Tm2Fe2Si2C in C2/m by r2SCAN (remark: With all its spins parallel, the crystal lies 23 meV per spin above this order in r2SCAN, which is far less than in the model. So its spins don't follow the model, and none of these values can be relied on) -> ⟨μ_spin(Fe)⟩ including induced moments 1.21 μB
Ag1 Am1 Ra1 S3 in C2/m, #12 by r2SCAN+rVV10 -> absolute value of the spin moment μS at the Am site (SOC included) 5.68 μB, total spin magnetic moment with spin-orbit coupling 5.85 μB per formula unit
C14H8CuN8 in Cc by r2SCAN+rVV10 -> volume per atom 11 Å³ per atom
Bi25 Fe1 O39 in R3, #146 by r2SCAN+U -> number of electrons in occupied 6s states per Bi atom 1.7, occupied Bi 6s band center relative to the valence band maximum -8.28 eV, number of electrons in occupied 6p states per Bi atom 1.4, occupied Bi 6p band center relative to the valence band maximum -3.44 eV, number of electrons in occupied 3d states per Fe atom 5.7, occupied Fe 3d band center relative to the valence band maximum -4.81 eV
Bi2 Ca1 O6 Pb1 in R3, #146 by r2SCAN -> effective mass of holes in the a–b plane 9.3 m₀, effective hole mass along the crystallographic c axis 15 m₀
Ca1 Cu4 Rh2 in I4/mmm, #139 by r2SCAN -> imaginary part of the dielectric constant due to interband transitions at 0.5 eV 78, imaginary part of the dielectric constant due to interband transitions at 0.75 eV 50, imaginary part of the dielectric constant due to interband transitions at 1 eV 31, imaginary part of the dielectric constant due to interband transitions at 1.25 eV 23, imaginary part of the dielectric constant due to interband transitions at 1.5 eV 22, imaginary part of the dielectric constant due to interband transitions at 2 eV 17
CsCl-type GdAg in Pm-3m, #221 by r2SCAN -> mean Bader atomic volume of gadolinium 19.9 Å^3, mean Bader atomic volume of silver 29.1 Å^3
Ag1 Ba2 In2 in C2/m, #12 by r2SCAN -> volume per atom 33 Å³ per atom
Ba2 Bi1 Ir1 O6 in P-1, #2 by r2SCAN -> number of electrons in occupied 5d states per Ir atom 6.3, occupied Ir 5d band center relative to the valence band maximum -4.38 eV, number of electrons in occupied 2p states per O atom 5.0, occupied O 2p band center relative to the valence band maximum -3.46 eV
As2 Ge1 Te3 Y6 in C2/m, #12 by r2SCAN+rVV10 -> single-crystal elastic constant C46 20.5 GPa
Bi2 Fe1 La6 in Fm-3m, #225, Fe-57 Mossbauer data by r2SCAN+rVV10 -> Fe isomer shift δ (vs. α-Fe) -0.61 mm/s, quadrupole splitting ΔEQ of Fe 0.00 mm/s
Gd3 O7 U1 in P-1, #2 by r2SCAN+U -> ΔE_hull 0.0 meV atom⁻¹, ρ 8.46 g/cm³
Ce1 Cs1 Ni1 S3 in Cmcm, #63 by r2SCAN+rVV10 -> electron effective mass along the c axis 6.1 m₀, electron effective mass me* along the a direction 9.3 m₀
Ni5 Pd1 in Cmmm, #65 by r2SCAN -> log-log slope of magnetic moment versus volume 0.80, bulk modulus of elasticity 208 GPa
Ta3Nb2V in C2/m by r2SCAN -> absolute value of the spin moment μS at the V site (SOC included) 1.52 μB
F6 Li1 Mo1 Sr1 in P312, #149 by r2SCAN+U -> asymptotic Curie temperature -0.28 K